r2SCAN meta-GGA gives ZnWN$_2$ (space group P6$_3$/mmc, #194) a formation energy from the elements of -0.41 eV/atom.